Simulation summary

MgZnO2(Pmc21):Si_Mg 12.5%, 2.6×10²¹ cm⁻³ (chemically ordered alloy, periodic neutral impurities, r2SCAN lattice of the undoped host, spin-orbit coupling neglected) was studied in TASK on r2SCAN geometries (remark: the same calculation in HSE06 missed its lab check), where its Burstein–Moss shift ΔEBM (undoped host, rigid bands, same electron concentration) equals 2.138 eV, its optical effective mass of the undoped host in the rigid-band approximation at the same electron concentration equals 0.762 m0 and its unscreened free-carrier plasma energy from rigid filling of the undoped host's conduction bands to the same electron concentration equals 3.09 eV.
orthorhombic MgZnO2 (Pmc2₁) doped with F at 1.56% of the O sites, i.e. 6.6×10²⁰ F per cm³ (ordered alloy, periodic array of neutral dopants, site beside 2 Mg and 2 Zn, at the undoped r2SCAN lattice, site symmetry m, no spin-orbit coupling) was studied in LAK on r2SCAN geometries (remark: the same calculation in HSE06 missed its lab check; another form is close in energy, and other methods may prefer it), where its Burstein–Moss shift ΔEBM (undoped host, rigid bands, same electron concentration) equals 0.746 eV, its optical effective mass of the undoped host in the rigid-band approximation at the same electron concentration equals 0.441 m0 and its unscreened free-carrier plasma energy from rigid filling of the undoped host's conduction bands to the same electron concentration equals 1.44 eV.
Within TASK on r2SCAN geometries, GaSb (F-43m) with S on 3.12% of the Sb sites (5.5×10²⁰ cm⁻³) (periodic array of neutral dopants, at the undoped r2SCAN+rVV10 lattice, no spin-orbit coupling) (remark: the same calculation in HSE06 missed its lab check) is found to have a Burstein–Moss shift ΔEBM (undoped host, rigid bands, same electron concentration) of 0.606 eV, an optical effective mass of the undoped host in the rigid-band approximation at the same electron concentration of 0.176 m0 and an unscreened free-carrier plasma energy from rigid filling of the undoped host's conduction bands to the same electron concentration of 2.08 eV.
Within r2SCAN, Zn2SnO4 (P4122) doped with Ce on 3.12% of the Zn sites (7.7×10²⁰ cm⁻³) (neutral dopant in a periodic supercell, site coordinated by 4 O, undoped r2SCAN lattice parameters, without SOC) (remark: the same calculation in HSE06 missed its lab check; the relaxation didn't fully converge) is found to have a Burstein–Moss shift ΔEBM (undoped host, rigid bands, same electron concentration) of 0.963 eV, an optical effective mass of the undoped host in the rigid-band approximation at the same electron concentration of 0.399 m0 and an unscreened free-carrier plasma energy from rigid filling of the undoped host's conduction bands to the same electron concentration of 1.63 eV.
Within LAK on r2SCAN geometries, Li-doped ZnSe (F-43m, 6.25% of Zn sites substituted, 1.4×10²¹ cm⁻³) (periodically repeated neutral dopants, lattice constants fixed at the undoped r2SCAN values, no SOC) (remark: the same calculation in HSE06 missed its lab check) is found to have an absorption-edge blueshift of 0.525 eV, an optical effective mass of the valence-band holes of 0.788 m0 and an unscreened plasma frequency of 1.55 eV.
tin-doped GaSb (F-43m) with a dopant concentration of 5.5×10²⁰ atoms/cm³ (3.12% of the gallium replaced) (neutral dopants in a periodic supercell, lattice constants fixed at the undoped r2SCAN+rVV10 values, without SOC) was studied in TASK on r2SCAN geometries (remark: the same calculation in HSE06 missed its lab check), where its Burstein–Moss shift ΔEBM (undoped host, rigid bands, same electron concentration) equals 0.606 eV, its optical effective mass of the undoped host in the rigid-band approximation at the same electron concentration equals 0.176 m0 and its unscreened free-carrier plasma energy from rigid filling of the undoped host's conduction bands to the same electron concentration equals 2.08 eV.
Within LAK on r2SCAN geometries, CdTe (F-43m) with N on 1.56% of the Te sites (2.3×10²⁰ cm⁻³) (periodic array of neutral dopants, at the undoped r2SCAN+rVV10 lattice, no spin-orbit coupling) (remark: the same calculation in HSE06 missed its lab check) is found to have an absorption-edge blueshift of 0.022 eV, an optical effective mass of the valence-band holes of 0.631 m0 and an unscreened plasma frequency of 0.702 eV.
Within r2SCAN, ZnSe (F-43m) with N on 6.25% of the Se sites (1.4×10²¹ cm⁻³) (periodic array of neutral dopants, at the undoped r2SCAN lattice, no spin-orbit coupling) (remark: the same calculation in HSE06 missed its lab check) is found to have an optical band gap widening of the undoped host with the same number of holes in the rigid-band model of 0.428 eV, an optical effective mass of the undoped host at the same hole concentration in the rigid-band approximation of 0.717 m0 and an unscreened Drude plasma frequency of the pure host with equivalent rigid-band hole doping of 1.63 eV.
wz-CdS (P6_3mc) with Br substituting on 6.25% of the S sites, 1.2×10²¹ cm⁻³ (neutral dopants in a periodic supercell, lattice constants fixed at the undoped r2SCAN+rVV10 values, without SOC) was studied in HSE06 on r2SCAN geometries (remark: this method missed its lab check), where its Burstein–Moss shift ΔEBM (undoped host, rigid bands, same electron concentration) equals 1.634 eV, its optical effective mass of the undoped host in the rigid-band approximation at the same electron concentration equals 0.481 m0 and its unscreened free-carrier plasma energy from rigid filling of the undoped host's conduction bands to the same electron concentration equals 1.89 eV.
Ge (Fd-3m) with V on 1.56% of the Ge sites (6.8×10²⁰ cm⁻³) (periodic array of neutral dopants, at the undoped r2SCAN lattice, no spin-orbit coupling, conduction band edge taken at L) was studied in HSE06 on r2SCAN geometries (remark: this method missed its lab check), where its absorption-edge blueshift equals 0.589 eV, its optical effective mass of the valence-band holes equals 0.354 m0 and its unscreened plasma frequency equals 1.63 eV.
Within LAK on r2SCAN geometries, ZnO:Mo (P6₃mc) with [Mo] = 5.9×10²⁰ cm⁻³ (1.39% of Zn sites) (neutral dopants in a periodic supercell, lattice constants fixed at the undoped r2SCAN values, 3m site symmetry, without SOC) (remark: the same calculation in HSE06 missed its lab check) is found to have a Burstein–Moss shift ΔEBM (undoped host, rigid bands, same electron concentration) of 1.319 eV, an optical effective mass of the undoped host in the rigid-band approximation at the same electron concentration of 0.469 m0 and an unscreened free-carrier plasma energy from rigid filling of the undoped host's conduction bands to the same electron concentration of 1.86 eV.
orthorhombic MgZnO2 (Pmc2₁) doped with Al at 3.12% of the Mg sites, i.e. 6.6×10²⁰ Al per cm³ (chemically ordered alloy, periodic neutral impurities, r2SCAN lattice of the undoped host, spin-orbit coupling neglected) was studied in r2SCAN (remark: the same calculation in HSE06 missed its lab check), where its Burstein–Moss shift ΔEBM (undoped host, rigid bands, same electron concentration) equals 0.760 eV, its optical effective mass of the undoped host in the rigid-band approximation at the same electron concentration equals 0.439 m0 and its unscreened free-carrier plasma energy from rigid filling of the undoped host's conduction bands to the same electron concentration equals 1.44 eV.
cubic ZnS:Al (F-43m) with Al_Zn on 3.12% of Zn sites, 8.0×10²⁰ cm⁻³ (periodically repeated neutral dopants, lattice constants fixed at the undoped r2SCAN values, no SOC) was studied in TASK on r2SCAN geometries (remark: the same calculation in HSE06 missed its lab check; the sampled k-points may miss some valleys), where its absorption-edge upshift ΔE (undoped host + jellium, same electron concentration n) equals 0.941 eV, its optical mass m_opt with the donors replaced by host atoms and jellium at the same free-electron count equals 0.483 m0 and its Drude plasma frequency of the pristine host with the same electron concentration and a uniform compensating background equals 1.51 eV.
Within r2SCAN, sulfur-doped InSb (F-43m) with a dopant concentration of 9.0×10²⁰ atoms/cm³ (6.25% of the antimony replaced) (neutral dopants in a periodic supercell, lattice constants fixed at the undoped r2SCAN+rVV10 values, without SOC) (remark: the same calculation in HSE06 missed its lab check; the sampled k-points may miss some valleys) is found to have an absorption-edge upshift ΔE (undoped host + jellium, same electron concentration n) of 1.145 eV, an optical mass m_opt with the donors replaced by host atoms and jellium at the same free-electron count of 0.204 m0 and a Drude plasma frequency of the pristine host with the same electron concentration and a uniform compensating background of 2.47 eV.
Within r2SCAN, iodine-doped ZnTe (F-43m) with a dopant concentration of 2.8×10²⁰ atoms/cm³ (1.56% of the tellurium replaced) (neutral dopants in a periodic supercell, lattice constants fixed at the undoped r2SCAN+rVV10 values, without SOC) (remark: the same calculation in HSE06 missed its lab check; the sampled k-points may miss some valleys) is found to have an absorption-edge upshift ΔE (undoped host + jellium, same electron concentration n) of 0.530 eV, an optical mass m_opt with the donors replaced by host atoms and jellium at the same free-electron count of 0.231 m0 and a Drude plasma frequency of the pristine host with the same electron concentration and a uniform compensating background of 1.29 eV.
Within TASK on r2SCAN geometries, tin-doped InSb (F-43m) with a dopant concentration of 4.5×10²⁰ atoms/cm³ (3.12% of the indium replaced) (neutral dopants in a periodic supercell, lattice constants fixed at the undoped r2SCAN+rVV10 values, without SOC) (remark: the same calculation in HSE06 missed its lab check; the sampled k-points may miss some valleys) is found to have an absorption-edge upshift ΔE (undoped host + jellium, same electron concentration n) of 1.076 eV, an optical mass m_opt with the donors replaced by host atoms and jellium at the same free-electron count of 0.191 m0 and a Drude plasma frequency of the pristine host with the same electron concentration and a uniform compensating background of 1.80 eV.
ZnTe (F-43m) with Sb on 3.12% of the Te sites (5.6×10²⁰ cm⁻³) (periodic array of neutral dopants, at the undoped r2SCAN+rVV10 lattice, no spin-orbit coupling) was studied in TASK on r2SCAN geometries (remark: the same calculation in HSE06 missed its lab check), where its absorption-edge blueshift equals 0.138 eV, its optical effective mass of the valence-band holes equals 0.527 m0 and its unscreened plasma frequency equals 1.21 eV.
γ-InSe (R3m) with 2 % of the In atoms substituted by Cd, i.e. 3.4×10²⁰ Cd per cm³ (bulk layered material, dopants in the neutral charge state, periodically repeated, on the site beside 3 Se and 1 In above the midplane of its layer (along z), pristine-host r2SCAN+rVV10 cell, 3m point symmetry, without SOC) was studied in TASK on r2SCAN+rVV10 geometries (remark: the same calculation in HSE06 missed its lab check; another form is close in energy, and other methods may prefer it), where its optical band gap widening of the undoped host with the same number of holes in the rigid-band model equals 0.466 eV, its optical effective mass of the undoped host at the same hole concentration in the rigid-band approximation equals 0.526 m0 and its unscreened Drude plasma frequency of the pure host with equivalent rigid-band hole doping equals 0.944 eV.
orthorhombic MgZnO2 (Pmc2₁) doped with Ga at 3.12% of the Zn sites, i.e. 6.6×10²⁰ Ga per cm³ (chemically ordered alloy, periodic neutral impurities, r2SCAN lattice of the undoped host, spin-orbit coupling neglected) was studied in r2SCAN (remark: the same calculation in HSE06 missed its lab check), where its Burstein–Moss shift ΔEBM (undoped host, rigid bands, same electron concentration) equals 0.760 eV, its optical effective mass of the undoped host in the rigid-band approximation at the same electron concentration equals 0.439 m0 and its unscreened free-carrier plasma energy from rigid filling of the undoped host's conduction bands to the same electron concentration equals 1.44 eV.
Within TASK on r2SCAN geometries, InSb (F-43m) with Sn on 6.25% of the In sites (9.0×10²⁰ cm⁻³) (periodic array of neutral dopants, at the undoped r2SCAN+rVV10 lattice, no spin-orbit coupling) (remark: the same calculation in HSE06 missed its lab check; the sampled k-points may miss some valleys) is found to have an absorption-edge upshift ΔE (undoped host + jellium, same electron concentration n) of 1.194 eV, an optical mass m_opt with the donors replaced by host atoms and jellium at the same free-electron count of 0.213 m0 and a Drude plasma frequency of the pristine host with the same electron concentration and a uniform compensating background of 2.41 eV.
InN (P63mc) with Sn on 2.78% of the In sites (8.9×10²⁰ cm⁻³) (periodic array of neutral dopants, at the undoped r2SCAN lattice, no spin-orbit coupling) was studied in TASK on r2SCAN geometries (remark: the same calculation in HSE06 missed its lab check), where its Burstein–Moss shift ΔEBM (undoped host, rigid bands, same electron concentration) equals 1.693 eV, its optical effective mass of the undoped host in the rigid-band approximation at the same electron concentration equals 0.390 m0 and its unscreened free-carrier plasma energy from rigid filling of the undoped host's conduction bands to the same electron concentration equals 1.77 eV.
beryllium-doped InSb (F-43m) with a dopant concentration of 4.5×10²⁰ atoms/cm³ (3.12% of the indium replaced) (neutral dopants in a periodic supercell, lattice constants fixed at the undoped r2SCAN+rVV10 values, without SOC) was studied in TASK on r2SCAN geometries (remark: the same calculation in HSE06 missed its lab check), where its absorption-edge blueshift equals 0.433 eV, its optical effective mass of the valence-band holes equals 0.371 m0 and its unscreened plasma frequency equals 1.29 eV.
germanium-doped InSb (F-43m) with a dopant concentration of 9.0×10²⁰ atoms/cm³ (6.25% of the antimony replaced) (neutral dopants in a periodic supercell, lattice constants fixed at the undoped r2SCAN+rVV10 values, without SOC) was studied in LAK on r2SCAN geometries (remark: the same calculation in HSE06 missed its lab check), where its absorption-edge blueshift equals 0.524 eV, its optical effective mass of the valence-band holes equals 0.402 m0 and its unscreened plasma frequency equals 1.76 eV.
CdTe (F-43m) with As on 1.56% of the Te sites (2.3×10²⁰ cm⁻³) (periodic array of neutral dopants, at the undoped r2SCAN+rVV10 lattice, no spin-orbit coupling) was studied in r2SCAN (remark: the same calculation in HSE06 missed its lab check), where its absorption-edge blueshift equals 0.112 eV, its optical effective mass of the valence-band holes equals 0.641 m0 and its unscreened plasma frequency equals 0.697 eV.
sodium-doped CdTe (F-43m) with a dopant concentration of 2.3×10²⁰ atoms/cm³ (1.56% of the cadmium replaced) (neutral dopants in a periodic supercell, lattice constants fixed at the undoped r2SCAN+rVV10 values, without SOC) was studied in TASK on r2SCAN geometries (remark: the same calculation in HSE06 missed its lab check), where its optical band gap widening of the undoped host with the same number of holes in the rigid-band model equals 0.161 eV, its optical effective mass of the undoped host at the same hole concentration in the rigid-band approximation equals 0.604 m0 and its unscreened Drude plasma frequency of the pure host with equivalent rigid-band hole doping equals 0.718 eV.
MgZnO2 (Pmc21) with Sb on 6.25% of the Mg sites (1.3×10²¹ cm⁻³) (ordered alloy, periodic array of neutral dopants, at the undoped r2SCAN lattice, site symmetry m, no spin-orbit coupling) was studied in LAK on r2SCAN geometries (remark: the same calculation in HSE06 missed its lab check; another form is close in energy, and other methods may prefer it), where its Burstein–Moss shift ΔEBM (undoped host, rigid bands, same electron concentration) equals 1.094 eV, its optical effective mass of the undoped host in the rigid-band approximation at the same electron concentration equals 0.505 m0 and its unscreened free-carrier plasma energy from rigid filling of the undoped host's conduction bands to the same electron concentration equals 1.90 eV.
Within HSE06 on r2SCAN geometries, Zn2SnO4 (P4122), with 6.25% of Zn replaced by Ga (1.5 × 10^21 cm^-3) (dopants: neutral and periodic, site neighbors: 6 O, lattice: undoped r2SCAN, site symmetry: 2, SOC: off) (remark: this method missed its lab check; another form is close in energy, and other methods may prefer it) is found to have a Burstein–Moss shift ΔEBM (undoped host, rigid bands, same electron concentration) of 1.384 eV, an optical effective mass of the undoped host in the rigid-band approximation at the same electron concentration of 0.454 m0 and an unscreened free-carrier plasma energy from rigid filling of the undoped host's conduction bands to the same electron concentration of 2.17 eV.